First-principles data

Task: estimate the GGA-PBEsol result for CsScTe2 (space group Ama2).
Answer: compression modulus 7 GPa

Q: What does HSE06 give for intermetallic NbCoGa2 (space group P4/mmm)?
A: The compression modulus is 150 GPa.

Task: estimate the MACE-MPA-0 (machine-learned potential) result for intermetallic LaPt3Cu2 (space group P6/mmm).
Answer: compression modulus 149 GPa

Q: What does GGA-PBEsol give for molybdenum carbide (Mo4C3) (space group R3m)?
A: The compression modulus is 323 GPa.

Task: estimate the PET-OMat-S+D3(BJ) (machine-learned potential) result for ZnHg3S3Te (space group Pmn21).
Answer: compression modulus 53 GPa

Q: What does PET-OMAD-S (machine-learned potential) give for ordered AlP0.2As0.8 (space group I-4m2)?
A: The compression modulus is 70 GPa.

Q: What does SevenNet-0 (machine-learned potential) give for scandium tin phosphide (Sc2SnP) (space group R-3m)?
A: The compression modulus is 91 GPa.

Task: estimate the PET-OMat-S (machine-learned potential) result for Ga2AlB2P5 (space group R3m).
Answer: compression modulus 99 GPa